Calculations on the (001) surface of LaRhIn2 (space group Cmcm, no. 63) (7.9-Å-thick slab) with HISS (remark: doubtful: it includes the strain energy of another functional's geometry) yield a surface energy of 1.29 J/m².
With HSE06 hybrid DFT, we obtain for neutral P_{Ca} in CaRh4P3 (space group P4/mmm, no. 123) (pure-element reservoirs, 32-atom supercell) (remark: doubtful: it includes the strain energy of another functional's geometry) a defect formation energy of 4.04 eV.
With r2SCAN+SOC, we obtain for Ag substituting for Au (site 2 of 3) in Sr2Au4ZnAl3 (space group P-4m2) (5% Ag) a density of states within about 0.4 eV of the Fermi level of 0.460 states/eV per atom.
With r2SCAN meta-GGA, we obtain for neutral Pd_{Cu} (next to 6 Cu and 8 Pd) in Pd6Cu5Ge (space group Immm, no. 71) (24-atom simulation cell) a largest shift of a host atom of 0.085 Å.